Simulation summary

- Au2HfIn [Fm-3m], (331) surface: r2SCAN meta-GGA work function Φ 4.6 eV
- KCuAu4(041) slab [Cmmm]: r2SCAN meta-GGA work function Φ 3.8 eV
- ZrNbBi [I4/mmm], (001) surface: r²SCAN+rVV10 work function Φ 3.4 eV
- CaIrIn4(011) slab [Pmma]: r2SCAN meta-GGA work function Φ 3.2 eV